Computed values

formula, case, theory, remark, result
an O vacancy near the interface of amorphous SiO2 on β-Ga2O3(-201), "6.1 Å into the β-Ga2O3 from interface 2, at a site bonded to 4 Ga", HSE, one site in one model; shallow levels aren't counted, stable charge state at EF = VBM of β-Ga2O3 2 e; equilibrium charge state for EF at EC of β-Ga2O3 0.00 e
2H-MoS2 (P63/mmc) substitutionally doped with selenium to 7.7×10²⁰ cm⁻³ (2.08% of the sulfur sites), "bulk layered compound, periodic impurities in the neutral charge state, lattice vectors from r2SCAN+rVV10 before doping, SOC off", r2SCAN on r2SCAN+rVV10 geometries, not checked against measurements, calculated host bandgap before doping 1.030 eV; calculated HOMO–LUMO gap of the doped supercell over the sampled k-points 1.019 eV
a-In-Zn-O (cation ratio In:Zn = 1:5), "Zn atom (bonded to 3 O; to 4 O without the defect; 3.87 Å from the defect) at an O vacancy (charge +2; the missing O was bonded to 1 In and 3 Zn; nearest metals Zn at 2.0 Å, Zn at 2.2 Å, Zn at 2.5 Å, In at 2.6 Å and In at 3.3 Å)", r²SCAN, "not checked against measurements; a learned potential made the glass; without the cell's charged background, about 0.2 eV higher per unit of positive charge; with the core hole its sign may differ", "initial-state contribution to the Zn 1s binding energy shift from the average over Zn atoms in the defect-free film 0.79 eV; ΔEB(Zn 1s, initial state) with respect to the same site in the defect-free cell 0.51 eV"
GaAs (space group F-43m) doped with 3.4×10²⁰ cm⁻³ Sc occupying 1.56% of the Ga sublattice, "periodically repeated neutral dopants, lattice constants fixed at the undoped r2SCAN values, no SOC", LAK on r2SCAN geometries, not checked against measurements, average energy of the resonant Sc d level in the conduction band (VBM = 0) 2.11 eV; conduction-band Sc d-level bottom (VBM set to zero) 1.87 eV; highest energy of the Sc d manifold in the CB relative to the VB edge 2.43 eV; fractional occupancy f of the Sc d resonance in the conduction band 0.0 %; Sc character of the Sc d level in the conduction band 54 %